We ran GLLB-SC on Sc2Ge2S5 in P-3m1 and found that its harmonic mean of the directional hole effective masses is 0.440 m_0. When the (1 0 0) facet of Sr₄As₂O in I4/mmm (d_slab = 7.3 Å) is calculated with PBE+D4, the work function φ is 2.81 eV.